First-principles data

r²SCAN run on tetragonal Ag4Te (space group I4/m, tetragonal) finished: calculated bandgap energy = 0.0 eV
r²SCAN run on tetragonal MgTi2 (space group I4/mmm, tetragonal) finished: σ_abs/V for a small spherical nanoparticle in water at λ = 400–700 nm = 12 μm²/μm³, σ_abs/V for a small spherical nanoparticle in water at λ = 700–1350 nm = 3.8 μm²/μm³
r²SCAN run on cubic Sm2O3 finished: principal EFG component Vzz at the O site = 1.30 ×10²¹ V/m², EFG asymmetry parameter η at the O site = 0.73, magnitude of the O quadrupole coupling constant = 0.802 MHz, highest zero-field quadrupole resonance frequency of the O nuclei = 0.222 MHz
r²SCAN run on IrPdPt6 (space group P4/mmm) finished: mean Bader charge on iridium atoms = 0.20 e, mean Bader charge on palladium atoms = 0.14 e, mean Bader charge on platinum atoms = -0.06 e
r²SCAN run on ZrFeAl5 (space group P4/mmm) finished: unscreened Drude plasma frequency ħω_p = 3.58 eV, lowest principal unscreened plasma frequency = 3.28 eV, lowest plasmon frequency = 16.68 eV, absorptance averaged over the solar spectrum in the opaque limit = 47 %, visible light transmittance of a 10 nm film = 25 %, width of the hyperbolic frequency range = 0.00 eV
r²SCAN+rVV10 run on triclinic C32H34N4O2 (space group P-1, triclinic) finished: me* = 15.00 m₀
r²SCAN run on rhombohedral ordered CaMg0.5Zn4.5 (space group R-3m, rhombohedral) finished: mean Bader charge on calcium atoms = 1.30 e, mean Bader charge on magnesium atoms = 1.52 e, mean Bader charge on zinc atoms = -0.46 e
r²SCAN run on antifluorite Rh2As finished: Drude plasma frequency = 6.34 eV, RMS Fermi velocity = 8.32 ×10⁵ m/s, resistivity–mean free path product (ρλ) = 10.3 ×10⁻¹⁶ Ω m²
HSE run on cubic Y2Pt2S7 (space group Fd-3m, cubic) finished: calculated min. direct gap = 1.14 eV, calculated Eg (with SOC) = 1.06 eV, calculated smallest same-k valence-to-conduction gap with SOC = 1.06 eV
r²SCAN+U run on monoclinic KTi2F7 (space group P2/m, monoclinic) finished: ⟨μ_spin(Ti)⟩ including induced moments = 1 μB
r²SCAN+rVV10 run on monoclinic Sr2AgBr5 (space group C2/c, monoclinic) finished: principal EFG component Vzz at the Ag site = 2.60 ×10²¹ V/m², EFG asymmetry parameter η at the Ag site = 0.88, principal EFG component Vzz at the Sr site = -2.43 ×10²¹ V/m², EFG asymmetry parameter η at the Sr site = 0.75, magnitude of the Sr quadrupole coupling constant = 17.9 MHz, highest zero-field quadrupole resonance frequency of the Sr nuclei = 2.84 MHz
r²SCAN run on monoclinic Y2B5 (space group P21/c, monoclinic) finished: shortest B–B distance = 1.66 angstrom, dNN(Y–B) = 2.60 angstrom